Rh3Ti2Ca (space group P4/mmm); r²SCAN; Drude plasma energy ħΩ_p 3.55 eV; rms electron group velocity at EF 3.52 ×10⁵ m/s; product of electrical resistivity ρ and carrier mean free path λ 15.3 ×10⁻¹⁶ Ω m²; ħω_p,min 3.08 eV; highest plasma frequency ωp in any direction 4.33 eV; resistivity–mean free path product along the best axis 10.9 ×10⁻¹⁶ Ω m²
ScZr2Pt (space group Immm); r²SCAN; Drude plasma energy ħΩ_p 3.41 eV; rms electron group velocity at EF 3.87 ×10⁵ m/s; product of electrical resistivity ρ and carrier mean free path λ 17.7 ×10⁻¹⁶ Ω m²; ħω_p,min 2.32 eV; highest plasma frequency ωp in any direction 4.45 eV; resistivity–mean free path product along the best axis 10.2 ×10⁻¹⁶ Ω m²
YAu2Zn3 (space group P6/mmm); r²SCAN; Drude plasma energy ħΩ_p 4.86 eV; rms electron group velocity at EF 6.27 ×10⁵ m/s; product of electrical resistivity ρ and carrier mean free path λ 16.2 ×10⁻¹⁶ Ω m²; ħω_p,min 4.20 eV; highest plasma frequency ωp in any direction 5.97 eV; resistivity–mean free path product along the best axis 12.5 ×10⁻¹⁶ Ω m²
Ni9MnSb2 (space group P4/mmm); r²SCAN; Drude plasma energy ħΩ_p 2.51 eV; rms electron group velocity at EF 2.44 ×10⁵ m/s; product of electrical resistivity ρ and carrier mean free path λ 22.9 ×10⁻¹⁶ Ω m²; ħω_p,min 2.23 eV; highest plasma frequency ωp in any direction 2.65 eV; resistivity–mean free path product along the best axis 19.7 ×10⁻¹⁶ Ω m²
Al8Au4BaSi (space group P4mm); r²SCAN; Drude plasma energy ħΩ_p 4.33 eV; rms electron group velocity at EF 7.32 ×10⁵ m/s; product of electrical resistivity ρ and carrier mean free path λ 20.3 ×10⁻¹⁶ Ω m²; ħω_p,min 1.94 eV; highest plasma frequency ωp in any direction 5.12 eV; resistivity–mean free path product along the best axis 14.7 ×10⁻¹⁶ Ω m²
Sc2PtAlS (space group P4/nmm); r²SCAN; Drude plasma energy ħΩ_p 4.01 eV; rms electron group velocity at EF 4.71 ×10⁵ m/s; product of electrical resistivity ρ and carrier mean free path λ 15.4 ×10⁻¹⁶ Ω m²; ħω_p,min 1.83 eV; highest plasma frequency ωp in any direction 4.74 eV; resistivity–mean free path product along the best axis 11.2 ×10⁻¹⁶ Ω m²
RhCa6Ba2 (space group Fm-3m); r²SCAN; Drude plasma energy ħΩ_p 2.29 eV; rms electron group velocity at EF 2.81 ×10⁵ m/s; product of electrical resistivity ρ and carrier mean free path λ 29.5 ×10⁻¹⁶ Ω m²
Pb3NiTb5 (space group P63/mcm); r²SCAN; Drude plasma energy ħΩ_p 2.13 eV; rms electron group velocity at EF 2.30 ×10⁵ m/s; product of electrical resistivity ρ and carrier mean free path λ 28.0 ×10⁻¹⁶ Ω m²; ħω_p,min 1.66 eV; highest plasma frequency ωp in any direction 2.85 eV; resistivity–mean free path product along the best axis 18.0 ×10⁻¹⁶ Ω m²
SnRh2As (space group P21/m); r²SCAN; Drude plasma energy ħΩ_p 3.54 eV; rms electron group velocity at EF 6.82 ×10⁵ m/s; product of electrical resistivity ρ and carrier mean free path λ 27.4 ×10⁻¹⁶ Ω m²; ħω_p,min 2.50 eV; highest plasma frequency ωp in any direction 4.74 eV; resistivity–mean free path product along the best axis 15.5 ×10⁻¹⁶ Ω m²
MnCr2Si (space group Immm); r²SCAN; Drude plasma energy ħΩ_p 3.06 eV; rms electron group velocity at EF 2.56 ×10⁵ m/s; product of electrical resistivity ρ and carrier mean free path λ 14.9 ×10⁻¹⁶ Ω m²; ħω_p,min 1.59 eV; highest plasma frequency ωp in any direction 4.01 eV; resistivity–mean free path product along the best axis 10.4 ×10⁻¹⁶ Ω m²
Ce3Na3GeS8 (space group R-3m); r²SCAN+rVV10; Drude plasma energy ħΩ_p 0.28 eV; rms electron group velocity at EF 0.24 ×10⁵ m/s; product of electrical resistivity ρ and carrier mean free path λ 223 ×10⁻¹⁶ Ω m²; ħω_p,min 0.10 eV; highest plasma frequency ωp in any direction 0.33 eV; resistivity–mean free path product along the best axis 154 ×10⁻¹⁶ Ω m²
CrBaS2 (space group P4/nmm); r²SCAN; Drude plasma energy ħΩ_p 0.51 eV; rms electron group velocity at EF 2.07 ×10⁵ m/s; product of electrical resistivity ρ and carrier mean free path λ 413 ×10⁻¹⁶ Ω m²; ħω_p,min 0.03 eV; highest plasma frequency ωp in any direction 0.62 eV; resistivity–mean free path product along the best axis 276 ×10⁻¹⁶ Ω m²
RhRu5Y6 (space group Immm); r²SCAN; Drude plasma energy ħΩ_p 5.71 eV; rms electron group velocity at EF 6.81 ×10⁵ m/s; product of electrical resistivity ρ and carrier mean free path λ 10.7 ×10⁻¹⁶ Ω m²; ħω_p,min 5.25 eV; highest plasma frequency ωp in any direction 6.39 eV; resistivity–mean free path product along the best axis 8.68 ×10⁻¹⁶ Ω m²
Pd7GeAs2 (space group I4/mmm); r²SCAN; Drude plasma energy ħΩ_p 3.84 eV; rms electron group velocity at EF 5.34 ×10⁵ m/s; product of electrical resistivity ρ and carrier mean free path λ 19.6 ×10⁻¹⁶ Ω m²; ħω_p,min 3.73 eV; highest plasma frequency ωp in any direction 3.89 eV; resistivity–mean free path product along the best axis 18.8 ×10⁻¹⁶ Ω m²
Pb2AgTeO6 (space group R3); r²SCAN; Drude plasma energy ħΩ_p 0.56 eV; rms electron group velocity at EF 1.36 ×10⁵ m/s; product of electrical resistivity ρ and carrier mean free path λ 258 ×10⁻¹⁶ Ω m²; ħω_p,min 0.23 eV; highest plasma frequency ωp in any direction 0.67 eV; resistivity–mean free path product along the best axis 193 ×10⁻¹⁶ Ω m²
FeMo5W6 (space group P-1); r²SCAN; Drude plasma energy ħΩ_p 4.29 eV; rms electron group velocity at EF 5.20 ×10⁵ m/s; product of electrical resistivity ρ and carrier mean free path λ 15.0 ×10⁻¹⁶ Ω m²; ħω_p,min 3.57 eV; highest plasma frequency ωp in any direction 4.82 eV; resistivity–mean free path product along the best axis 11.8 ×10⁻¹⁶ Ω m²
Pt5YSb (space group P4/mmm); r²SCAN; Drude plasma energy ħΩ_p 2.77 eV; rms electron group velocity at EF 6.14 ×10⁵ m/s; product of electrical resistivity ρ and carrier mean free path λ 44.0 ×10⁻¹⁶ Ω m²; ħω_p,min 2.50 eV; highest plasma frequency ωp in any direction 3.25 eV; resistivity–mean free path product along the best axis 33.8 ×10⁻¹⁶ Ω m²
SrMg2PtGe (space group I4mm); r²SCAN; Drude plasma energy ħΩ_p 4.51 eV; rms electron group velocity at EF 6.69 ×10⁵ m/s; product of electrical resistivity ρ and carrier mean free path λ 18.4 ×10⁻¹⁶ Ω m²; ħω_p,min 3.32 eV; highest plasma frequency ωp in any direction 6.24 eV; resistivity–mean free path product along the best axis 10.9 ×10⁻¹⁶ Ω m²
NiSr3Ba (space group Pmn21); r²SCAN+rVV10; Drude plasma energy ħΩ_p 1.67 eV; rms electron group velocity at EF 2.72 ×10⁵ m/s; product of electrical resistivity ρ and carrier mean free path λ 53.1 ×10⁻¹⁶ Ω m²; ħω_p,min 1.36 eV; highest plasma frequency ωp in any direction 2.04 eV; resistivity–mean free path product along the best axis 37.2 ×10⁻¹⁶ Ω m²
Au5Ba7 (space group C2/m); r²SCAN; Drude plasma energy ħΩ_p 2.03 eV; rms electron group velocity at EF 3.15 ×10⁵ m/s; product of electrical resistivity ρ and carrier mean free path λ 40.4 ×10⁻¹⁶ Ω m²; ħω_p,min 1.75 eV; highest plasma frequency ωp in any direction 2.22 eV; resistivity–mean free path product along the best axis 33.6 ×10⁻¹⁶ Ω m²
MnBaP2Se8 (space group P-3); r²SCAN+rVV10; Drude plasma energy ħΩ_p 0.30 eV; rms electron group velocity at EF 1.25 ×10⁵ m/s; product of electrical resistivity ρ and carrier mean free path λ 775 ×10⁻¹⁶ Ω m²; ħω_p,min 0.18 eV; highest plasma frequency ωp in any direction 0.34 eV; resistivity–mean free path product along the best axis 610 ×10⁻¹⁶ Ω m²
HoB2C2 (space group P4/mbm); r²SCAN; Drude plasma energy ħΩ_p 5.28 eV; rms electron group velocity at EF 7.83 ×10⁵ m/s; product of electrical resistivity ρ and carrier mean free path λ 15.0 ×10⁻¹⁶ Ω m²; ħω_p,min 5.20 eV; highest plasma frequency ωp in any direction 5.32 eV; resistivity–mean free path product along the best axis 13.9 ×10⁻¹⁶ Ω m²
Ru2FeZr3 (space group P4/mmm); r²SCAN; Drude plasma energy ħΩ_p 3.57 eV; rms electron group velocity at EF 4.72 ×10⁵ m/s; product of electrical resistivity ρ and carrier mean free path λ 20.6 ×10⁻¹⁶ Ω m²; ħω_p,min 2.80 eV; highest plasma frequency ωp in any direction 3.91 eV; resistivity–mean free path product along the best axis 17.0 ×10⁻¹⁶ Ω m²
WTi (space group P21/m); r²SCAN; Drude plasma energy ħΩ_p 4.11 eV; rms electron group velocity at EF 2.81 ×10⁵ m/s; product of electrical resistivity ρ and carrier mean free path λ 9.15 ×10⁻¹⁶ Ω m²; ħω_p,min 3.58 eV; highest plasma frequency ωp in any direction 4.76 eV; resistivity–mean free path product along the best axis 6.90 ×10⁻¹⁶ Ω m²
AlCaBa (space group I4mm); r²SCAN; Drude plasma energy ħΩ_p 2.17 eV; rms electron group velocity at EF 4.56 ×10⁵ m/s; product of electrical resistivity ρ and carrier mean free path λ 51.3 ×10⁻¹⁶ Ω m²; ħω_p,min 1.76 eV; highest plasma frequency ωp in any direction 2.34 eV; resistivity–mean free path product along the best axis 43.9 ×10⁻¹⁶ Ω m²
Nb4TaB6 (space group Cmmm); r²SCAN; Drude plasma energy ħΩ_p 5.09 eV; rms electron group velocity at EF 6.36 ×10⁵ m/s; product of electrical resistivity ρ and carrier mean free path λ 12.6 ×10⁻¹⁶ Ω m²; ħω_p,min 4.86 eV; highest plasma frequency ωp in any direction 5.31 eV; resistivity–mean free path product along the best axis 11.7 ×10⁻¹⁶ Ω m²
Ta2TeSe8 (space group I422); r²SCAN+rVV10; Drude plasma energy ħΩ_p 1.19 eV; rms electron group velocity at EF 4.17 ×10⁵ m/s; product of electrical resistivity ρ and carrier mean free path λ 160 ×10⁻¹⁶ Ω m²; ħω_p,min 0.38 eV; highest plasma frequency ωp in any direction 1.99 eV; resistivity–mean free path product along the best axis 58.4 ×10⁻¹⁶ Ω m²
UFeRbS3 (space group Cmcm); r²SCAN; Drude plasma energy ħΩ_p 1.53 eV; rms electron group velocity at EF 2.59 ×10⁵ m/s; product of electrical resistivity ρ and carrier mean free path λ 56.6 ×10⁻¹⁶ Ω m²; ħω_p,min 0.14 eV; highest plasma frequency ωp in any direction 1.91 eV; resistivity–mean free path product along the best axis 34.8 ×10⁻¹⁶ Ω m²
TiSnTe3 (space group Pnma); r²SCAN+rVV10; Drude plasma energy ħΩ_p 0.45 eV; rms electron group velocity at EF 1.66 ×10⁵ m/s; product of electrical resistivity ρ and carrier mean free path λ 438 ×10⁻¹⁶ Ω m²; ħω_p,min 0.22 eV; highest plasma frequency ωp in any direction 0.61 eV; resistivity–mean free path product along the best axis 265 ×10⁻¹⁶ Ω m²
La2PdGa2 (space group C2/m); r²SCAN; Drude plasma energy ħΩ_p 2.50 eV; rms electron group velocity at EF 3.10 ×10⁵ m/s; product of electrical resistivity ρ and carrier mean free path λ 26.8 ×10⁻¹⁶ Ω m²; ħω_p,min 1.70 eV; highest plasma frequency ωp in any direction 3.28 eV; resistivity–mean free path product along the best axis 16.4 ×10⁻¹⁶ Ω m²
Mg4In4Sn (space group I4/mmm); r²SCAN; Drude plasma energy ħΩ_p 7.30 eV; rms electron group velocity at EF 11.2 ×10⁵ m/s; product of electrical resistivity ρ and carrier mean free path λ 11.0 ×10⁻¹⁶ Ω m²; ħω_p,min 7.01 eV; highest plasma frequency ωp in any direction 7.43 eV; resistivity–mean free path product along the best axis 10.8 ×10⁻¹⁶ Ω m²
FeNbTi4 (space group C2/m); r²SCAN; Drude plasma energy ħΩ_p 3.26 eV; rms electron group velocity at EF 2.61 ×10⁵ m/s; product of electrical resistivity ρ and carrier mean free path λ 13.2 ×10⁻¹⁶ Ω m²; ħω_p,min 2.57 eV; highest plasma frequency ωp in any direction 3.66 eV; resistivity–mean free path product along the best axis 10.7 ×10⁻¹⁶ Ω m²